crystal; space group; functional; ΔE_mix vs. Cmcm Cs2CdPb and Cmcm Rb2CdPb [meV/atom]
CsRb3Cd2Pb2; Pm; GGA-PBEsol; 1.971